Crystal & Symmetry & System & Functional & net unpaired spin on all hafnium atoms combined [electrons] & net unpaired spin on all niobium atoms combined [electrons] & net unpaired spin on all oxygen atoms combined [electrons] & net unpaired spin on all tin atoms combined [electrons] \\
\hline
monoclinic hafnium(IV) oxide & P2$_{1}$/c & (Nb$_{Hf}$–Sn$_{Hf}$) defect complex, spin-1/2 center with charge 0 and roughly C1 symmetry & hybrid DFT (HSE06) & 0.03 & 0.76 & 0.19 & 0.02 \\